Calculated properties

formula, case, functional, remark, bulk energy of the parent phase with respect to monoclinic P21/c bulk [meV per cation]
isolated HfO₂(111) slab of 5 cation planes constructed from the rhombohedral R3 phase, "indexed on a 5.1 × 5.1 × 5.1 Å cell, with 2 × (O replaced by 2 F) on each face per 44 Å² cell, faces named by its polarization as cut", one-shot HSE06 on r2SCAN+rVV10 orbitals and geometries, not checked against measurements, 211.0